Simulation summary

According to r²SCAN+rVV10, Sc-doped wurtzite GaN with Sc on 33.3% of cation sites ((0001) film, -2% biaxial strain, one Ga₃₂Sc₁₆N₄₈ SQS) has a Ga effective coordination number of 4.0, an average bond length of Ga of 1.945 Å, a Sc effective coordination number of 4.0, an average bond length of Sc of 2.060 Å, a N effective coordination number of 3.9 and an average bond length of N of 1.976 Å.